First-principles data

## F-terminated monoclinic HfO2(001) (7.6 bridging F/nm²), surface Hf atom (bonded to 4 O and 2 F, and to Cl of the adsorbate; 1.0 Å below the adsorbate-free surface's top heavy atom) beside intact adsorbed BCl3, surface coverage 0.95 nm⁻²
PBEsol ΔSCF on r2SCAN+rVV10 geometries results
remark: its lab check passed, but had no case like this; one of several forms of this termination; the surface is metastable, as it has a lower form; partly dissociated, with a bond stretched by over 18%; its calibration, in a metal, may not carry over; less sure for a transition metal in a compound
BE(Hf 4f7/2) relative to E_vac of the surface prior to adsorption (single-line experimental calibration): 22.61 eV